{"formula": "HfFeRhAl (110) surface", "sg": "F-43m, No. 216", "case": "d_slab = 6.5 Å", "xc": "DFT (PBEsol)", "density of states N(E) averaged over approximately EF ± 0.2 eV [states/eV per atom]": 0.950, "near-EF spin polarization [%]": -36.00, "maximum spin magnetic moment on a single atom [μ_B]": 1.639}
{"formula": "PbCd3SSe3", "sg": "Pmm2, No. 25", "case": "Se_Pb× center, 32 atoms per supercell, pure elements as reference", "xc": "OFR2", "remark": "doubtful: it includes the strain energy of another functional's geometry", "E_form [eV]": 1.40}
{"formula": "tetragonal KBH4 (001) surface", "case": "d_slab = 13.0 Å", "xc": "HISS", "IP [eV]": 8.11}
{"formula": "LaPtSi2", "sg": "Cmcm, No. 63", "case": "V_La× center, periodic cell with 32 atoms", "xc": "HSE06 hybrid DFT", "density of states N(E) averaged over approximately EF ± 0.4 eV [states/eV per atom]": 0.329}
{"formula": "ZnGa5O8", "sg": "I-4m2, No. 119", "case": "Zn_Ga× center (4-fold site), 28 atoms per supercell, pure elements as reference", "xc": "r2SCAN meta-GGA", "E_form [eV]": -1.76}
{"formula": "Ca2SiTeSe3", "sg": "Amm2, No. 38", "xc": "DFT (PBEsol)", "calculated energy band gap [eV]": 0.00}
{"formula": "Ca8As5Se", "sg": "I-4, No. 82", "case": "V_Ca× center (site 1 of 2), periodic cell with 28 atoms", "xc": "BLYP", "density of states N(E) averaged over approximately EF ± 0.4 eV [states/eV per atom]": 0.471}
{"formula": "Y4Ge2N", "sg": "I4/mmm, No. 139", "xc": "SevenNet-0 (machine-learned potential)", "lowest zone-center optical phonon frequency (negative if imaginary) [cm^-1]": -82.29}